First-principles data

compound & space group & system & functional & ΔE_sub [eV] \\
\hline
Na2TeO3 & P21/c & Se substituting for O (site 3 of 3), 1 in 24 & HSE06 & 2.7 \\